crystal & space group & theory & lowest optical phonon at the zone centre (negative if imaginary) [cm⁻¹] \\
\hline
KScSeTe & R3m & PET-OMAD-S+D3(BJ) (machine-learned potential) & 108.7 \\
orthorhombic Mg$_{5}$Pt$_{6}$In & #71 & SevenNet-l3i5 (machine-learned potential) & 71.35 \\
monoclinic Ti$_{2}$V$_{2}$C$_{3}$ & #12 & DFT-PBEsol & 230.2 \\
orthorhombic PdNi$_{3}$B$_{2}$ & #42 & PET-OMat-S (machine-learned potential) & -83.97 \\